Formula & Symmetry & Functional & Result \\
\hline
Ba$_{3}$SrSn$_{2}$S$_{8}$ & C2 & HSE06 & volumetric mass density 3.941 g/cm³; mean distance to the closest neighbouring atom 2.578 Å; cell parameter a 10.80 Å; b 7.647 Å; unit-cell parameter c 10.14 Å; interaxial angle β in the conventional cell 91.20 deg \\
HfCu3S4 & P-43m & r²SCAN & volumetric mass density 4.875 g/cm³; mean distance to the closest neighbouring atom 2.381 Å; cell parameter a 5.533 Å; mean distance between the hafnium site and the 4 closest atoms 2.375 Å \\
Ba$_{3}$PtN & Pm-3m & r²SCAN & volumetric mass density 6.649 g/cm³; mean distance to the closest neighbouring atom 2.909 Å; cell parameter a 5.373 Å; mean distance between the platinum site and the 12 closest atoms 3.799 Å \\
CsNaAg$_{2}$Te$_{2}$ & P-3m1 & HSE06 & volumetric mass density 5.484 g/cm³; mean distance to the closest neighbouring atom 3.062 Å; cell parameter a 4.831 Å; mean distance between the sodium site and the 12 closest atoms 3.311 Å \\
AlPOTe$_{2}$Se & P1 & r²SCAN & volumetric mass density 4.021 g/cm³; mean distance to the closest neighbouring atom 2.010 Å; cell parameter a 5.513 Å; b 6.244 Å; unit-cell parameter c 6.354 Å; average distance from Se to its 2 nearest neighbors 2.325 Å \\
K$_{2}$NaRbAg$_{2}$Bi$_{2}$ & Pm & r²SCAN & volumetric mass density 4.891 g/cm³; mean distance to the closest neighbouring atom 3.182 Å; cell parameter a 6.429 Å; b 6.174 Å; unit-cell parameter c 7.194 Å; interaxial angle β in the conventional cell 102.8 deg \\
Hf$_{5}$Au & P4/mmm & r²SCAN & volumetric mass density 14.11 g/cm³; mean distance to the closest neighbouring atom 3.047 Å; cell parameter a 3.179 Å; unit-cell parameter c 12.68 Å; mean distance between the gold site and the 12 closest atoms 3.034 Å \\
LaYCu$_{2}$Al$_{6}$ & Amm2 & r²SCAN & volumetric mass density 4.558 g/cm³; mean distance to the closest neighbouring atom 2.554 Å; cell parameter a 5.956 Å; b 5.949 Å; unit-cell parameter c 10.63 Å; d$_{avg}$ (Al site to first-shell neighbours) 2.433 Å \\
ScCu$_{4}$Ga & Cmmm & r²SCAN & volumetric mass density 7.247 g/cm³; mean distance to the closest neighbouring atom 2.511 Å; cell parameter a 4.882 Å; b 8.453 Å; unit-cell parameter c 4.096 Å; mean distance between the scandium site and the 18 closest atoms 3.063 Å \\
PdAl$_{2}$ & I4/mmm & r²SCAN & volumetric mass density 5.964 g/cm³; mean distance to the closest neighbouring atom 2.650 Å; cell parameter a 3.316 Å; unit-cell parameter c 8.120 Å; minimum nearest-neighbour distance for Pd 2.689 Å \\
HfTe & Pnma & r²SCAN & volumetric mass density 10.62 g/cm³; mean distance to the closest neighbouring atom 2.879 Å; cell parameter a 7.474 Å; b 3.724 Å; unit-cell parameter c 6.877 Å; mean distance between the hafnium site and the 8 closest atoms 3.003 Å \\
Y4Fe4B3C & I4mm & r²SCAN & volumetric mass density 5.526 g/cm³; mean distance to the closest neighbouring atom 2.279 Å; cell parameter a 4.821 Å; unit-cell parameter c 16.12 Å; average distance from B to its 4 nearest neighbors 2.080 Å; average distance from C to its 4 nearest neighbors 2.041 Å \\